the reaction of Si(OH)3-OH with H3PO4 in water that breaks the Si-O bond (2 extra explicit H2O, [etchant] = 1 M, associative alternative to the lowest pathway found) was studied in LC-ωPBE-D3(BJ)/SMD//B3LYP-D4 (remark: this method missed its lab check), where its Gibbs energy of activation at 25 °C taken as the largest increase from the reactants or any preceding minimum equals 51.3 kJ mol⁻¹.
the aqueous cleavage of the Ge-O bond of Ge(OH)3-OSiH3 (a cluster model of SiGe's oxide) by F⁻ (6 further explicit waters, etchant at 1 mol/L, associative path) was studied in LC-ωPBE-D3(BJ)/SMD//B3LYP-D4 (remark: this method missed its lab check), where its Gibbs energy of activation at 25 °C taken as the largest increase from the reactants or any preceding minimum equals 56.7 kJ mol⁻¹ and its common logarithm of the transition-state theory (TST) rate per bond per second in 1 molar etchant at 25 °C equals 2.9.
Within LC-ωPBE-D3(BJ)/SMD//B3LYP-D4, the wet-etch reaction in which aqueous HF2⁻ breaks the Si-Si bond of silicon modeled as a SiF3-SiH(SiH3)2 cluster (3 additional explicit water molecules, 1 M etchant, associative mechanism) (remark: this method missed its lab check) is found to have a Gibbs energy of activation at 25 °C taken as the largest increase from the reactants or any preceding minimum of 68.0 kJ mol⁻¹ and a common logarithm of the transition-state theory (TST) rate per bond per second in 1 molar etchant at 25 °C of 0.9.
hydrolysis of Si(OH)3–OSi(OH)2F (a cluster mimicking SiO2) at the Si–O bond promoted by H3PO4(aq) (3 extra explicit H2O, [etchant] = 1 M, associative alternative to the lowest pathway found) was studied in LC-ωPBE-D3(BJ)/SMD//B3LYP-D4 (remark: this method missed its lab check), where its Gibbs energy of activation at 25 °C taken as the largest increase from the reactants or any preceding minimum equals 69.4 kJ mol⁻¹.
the splitting of the Ge-Ge bond by HF under aqueous conditions in the Ge(GeH3)(OH)2-GeH3 cluster representing germanium (6 additional explicit water molecules, 1 M etchant, associative mechanism) was studied in PBE0-D3(BJ)/SMD//B3LYP-D4 (remark: this method missed its lab check; ωB97M-V's barriers for Ge and SiGe are far above those from measured etch rates), where its Gibbs energy of activation at 25 °C taken as the largest increase from the reactants or any preceding minimum equals 126.2 kJ mol⁻¹ and its common logarithm of the transition-state theory (TST) rate per bond per second in 1 molar etchant at 25 °C equals -9.3.
Within DLPNO-CCSD(T)/CBS//B3LYP-D4 plus ωB97M-V/SMD solvation, the SiF3-SiH3 + ClO⁻ reaction in water (Si–Si bond oxidation, silicon cluster model) (extra explicit H2O: 3, etchant: 1 mol/L, reaction type: multistep oxidation) (remark: this method missed its lab check; only the oxidant's O transfer was searched, and its Cl transfer may be much faster) is found to have a Gibbs energy of activation at 25 °C taken as the largest increase from the reactants or any preceding minimum of 68.7 kJ mol⁻¹ and a common logarithm of the transition-state theory (TST) rate per bond per second in 1 molar etchant at 25 °C of 0.8.
Within ωB97M-V/C-PCM//B3LYP-D4, Sc–O bond cleavage in Sc(OH)F(H2O)-OSc(OH)2(H2O) (a cluster model of Sc2O3) by HCl in aqueous solution (3 extra explicit H2O, [etchant] = 1 M (pre-associated), not the lowest path found, metal first coordinates the incoming group) (remark: this method missed its lab check; the metal has fewer neighbors than in many solids, so may react far more easily than its film; the metal may hold too few waters; ωB97M-V's barriers on metals are below measured ones; forms with a further bridge, which can be much lower, were left out) is found to have a Gibbs energy of activation at 25 °C taken as the largest increase from the reactants or any preceding minimum of 64.5 kJ mol⁻¹.
Within ωB97M-V/C-PCM//B3LYP-D4, the wet-etch step in which aqueous OH⁻ breaks the Mo-O bond of the MoO3 cluster model MoO2(OH)-OMoO2OH (hydrolytic pathway, 1 M etchant, 6 added explicit waters) (remark: this method missed its lab check; the metal has fewer neighbors than in many solids, so may react far more easily than its film; the metal may hold too few waters; ωB97M-V's barriers on metals are below measured ones; forms with a further bridge, which can be much lower, were left out) is found to have a Gibbs energy of activation at 25 °C taken as the largest increase from the reactants or any preceding minimum of 52.2 kJ mol⁻¹ and a common logarithm of the transition-state theory (TST) rate per bond per second in 1 molar etchant at 25 °C of 3.7.
Within ωB97M-V/C-PCM//B3LYP-D4, HF attack in aqueous solution that breaks the Si–Si bond of the silicon model compound SiF3-SiF3 (3 extra explicit H2O, [etchant] = 1 M, associative alternative to the lowest pathway found) (remark: this method missed its lab check; rough, as a constrained structure stands in for a saddle) is found to have a Gibbs energy of activation at 25 °C taken as the largest increase from the reactants or any preceding minimum of 76.2 kJ mol⁻¹.
Within ωB97M-V/SMD//B3LYP-D4, Zr–O bond cleavage in ZrF3-OZr(OH)3 (a cluster model of ZrO2) by HF in aqueous solution (3 additional explicit H₂O, etchant at 1 mol L⁻¹, path starting with binding of the new group at the metal center) (remark: this method missed its lab check; the metal has fewer neighbors than in many solids, so may react far more easily than its film; the metal may hold too few waters; ωB97M-V's barriers on metals are below measured ones; forms with a further bridge, which can be much lower, were left out) is found to have a Gibbs energy of activation at 25 °C taken as the largest increase from the reactants or any preceding minimum of 67.5 kJ mol⁻¹ and a common logarithm of the transition-state theory (TST) rate per bond per second in 1 molar etchant at 25 °C of 1.0.
Within ωB97M-V/C-PCM//B3LYP-D4, Si-H bond oxidation by H2O2 in aqueous solution, SiH(NH2)2-H cluster model of hydrogen-rich nitride or polysilazane (extra explicit H2O: 3, etchant: 1 mol/L, reaction type: multistep oxidation) (remark: this method missed its lab check) is found to have a Gibbs energy of activation at 25 °C taken as the largest increase from the reactants or any preceding minimum of 70.3 kJ mol⁻¹ and a common logarithm of the transition-state theory (TST) rate per bond per second in 1 molar etchant at 25 °C of 0.5.
the aqueous cleavage of the Si-Si bond of SiH2-Si on an edge of a ten-atom cage cut from silicon and capped with H, as on a (100) face (a cluster model of silicon) by water (helped by H3PO4) (3 further explicit waters, etchant at 1 mol/L, an alternative to the lowest path found, direct path with no adduct) was studied in ωB97M-V/SMD//B3LYP-D4 (remark: this method missed its lab check), where its Gibbs energy of activation at 25 °C taken as the largest increase from the reactants or any preceding minimum equals 130.4 kJ mol⁻¹.